CuTaVS4 in Imma was studied in r²SCAN, where its mean atomic volume equals 17.9 Å3/atom.
Within r2SCAN+U+rVV10, NaCu2HfCl8 in P-1 is found to have a modulus of the copper nuclear quadrupole coupling e²Qq/h of 32.0 MHz, a highest nuclear quadrupole resonance frequency of copper of 16.0 MHz, an electric field gradient Vzz at Hf of -13.1 ×10²¹ V/m², a η of the EFG at Hf of 0.14, a modulus of the hafnium nuclear quadrupole coupling e²Qq/h of 1065 MHz and a highest nuclear quadrupole resonance frequency of hafnium of 228 MHz.
The 237Np Mössbauer effect in Eu2MgNpO6 in C2/m was studied in r²SCAN, where its isomer shift (IS) at the Np site relative to NpAl2 equals -41 mm/s.
Within r²SCAN, Mg3ZrFe8 in R3m is found to have a DOS at the Fermi level of 0.75 per eV per atom.
palladium(II) fluoride (PdF2) in Pbca was studied in r²SCAN, where its 11 component of the elastic stiffness tensor in Voigt notation equals 53.8 GPa, its 12 component of the elastic stiffness tensor in Voigt notation equals 34.4 GPa, its 13 component of the elastic stiffness tensor in Voigt notation equals 26.6 GPa, its 22 component of the elastic stiffness tensor in Voigt notation equals 102 GPa, its 23 component of the elastic stiffness tensor in Voigt notation equals 21.0 GPa and its 33 component of the elastic stiffness tensor in Voigt notation equals 29.4 GPa.
NaBrCl3 in P1 was studied in r2SCAN+rVV10 shifted to the HSE06 gap, where its 589 nm refractive index for polarization 33° off the c-axis equals 1.61, its index of refraction at 41° to the b-axis for a wavelength of 589 nm equals 2.11 and its index of refraction at 53° to the b-axis for a wavelength of 589 nm equals 2.35.
Within r2SCAN+rVV10, C30H28N2O4 in P-1 is found to have an electron effective mass of 12.00 m₀.
Within r²SCAN, Ba2SmReO6 in Fm-3m (remark: 4f moments left out) is found to have a logarithmic volume derivative of the magnetic moment of 0.41 and a hydrostatic bulk modulus of 150 GPa.